Fe7As in #139, transition: Curie by PBE disordered spins, mean field -> mean-field estimate of the Curie point from a disordered-spin calculation 1325 K
NaMgAlO3 in #12 by HSE06 hybrid DFT -> calculated direct gap E_g^dir 6.55 eV
Ta3GeC in Pnma by r2SCAN meta-GGA -> atomic volume 14.6 Å3/atom
Rb2LiYSb2 in #115 by HSE06 hybrid DFT -> calculated energy band gap 1.98 eV
AcPdSb in #216 by r2SCAN meta-GGA (remark: the crystal is unstable) -> energy needed to release solid antimony 1.32 eV per Sb atom
Mn2TlAsTe in #129 by r2SCAN+rVV10 -> largest local moment 4.09 μ_B, volume magnetization μ_0M 0.00 T, absolute value of the spin polarization at E_F 0.0 %, ferromagnetic stabilization energy relative to the lowest competing magnetic order -329.5 meV per magnetic atom
Cs2HfTe2Se in #36 by r2SCAN meta-GGA -> ΔH_f -1.34 eV atom⁻¹
MnFe2VO6 in R3 by r2SCAN meta-GGA -> largest local moment 3.70 μ_B, volume magnetization μ_0M 0.12 T, absolute value of the spin polarization at E_F 100 %, ferromagnetic stabilization energy relative to the lowest competing magnetic order -201 meV per magnetic atom
Na2Mn3F12 in Cmm2 by r2SCAN+U -> density ρ 3.29 g cm⁻³, signed distance to the hull of all other phases (positive above) 51 meV atom⁻¹
KLaTe4 in P4/nbm by r2SCAN+rVV10 (remark: the crystal is unstable) -> energy liberated on incorporation of O2 7.01 eV per molecule
Ba3SnTeS7 in #173 by r2SCANh -> calculated energy band gap 3.44 eV
antimony sulfoiodide (SbSI) in #216 by r2SCAN meta-GGA -> magnetization M 0.00 Bohr magnetons per atom
RbKNb2O6 in Pm by r2SCANh -> ΔH_f -2.74 eV atom⁻¹
Y2Pt2Bi in #127 by DFT (PBE) -> ΔH_f -1.08 eV atom⁻¹
LiY5Mo2O12 in #8 by r2SCAN+U -> magnetization M 0.00 Bohr magnetons per atom
Ir4Se3Br6 in P1 by r2SCAN+D4 -> atomic volume 23.4 Å3/atom
Cs2HgGePo4 in #121 by r2SCAN+rVV10 -> ΔH_f -0.51 eV atom⁻¹
europium orthoniobate (EuNbO4) in #13 by r2SCAN meta-GGA (remark: the magnetic order is undecided) -> largest local moment 5.98 μ_B, volume magnetization μ_0M 0.00 T, ferromagnetic stabilization energy relative to the lowest competing magnetic order 0.0 meV per magnetic atom
iron(II) fluoride (FeF2) in #74 by r2SCAN+U -> magnetization M 0.00 Bohr magnetons per atom; vs expt.: FeF2 (amorphous): saturation moment per atom = 1.3 μB (film, approximate; saturated at high field, below 21 K, magnetization)
K2BaTiS4 in #121 by r2SCAN+rVV10 -> relative mass loss Δm/m_0 for the first S removal step 3.3 %
YCmBr6 in R3 by r2SCAN+rVV10 (remark: the magnetic order is undecided) -> largest local moment 6.74 μ_B, volume magnetization μ_0M 0.29 T, ferromagnetic stabilization energy relative to the lowest competing magnetic order 0.0 meV per magnetic atom
K3AgO2 in #132 by HSE06 hybrid DFT -> calculated energy band gap 2.95 eV
HfRhPd2 in #123 by r2SCAN meta-GGA -> magnetization M 0.00 Bohr magnetons per atom
CaSi(BO3)2 in #148 by r2SCAN meta-GGA -> density ρ 3.27 g cm⁻³, signed distance to the hull of all other phases (positive above) 68 meV atom⁻¹, cohesive energy E_c 6.52 eV atom⁻¹